C3 Ge1 Si4 (Pmm2) (+2% equibiaxial strain in (001)) was studied in r2SCAN+SOC, where its calculated band gap equals 0.00 eV.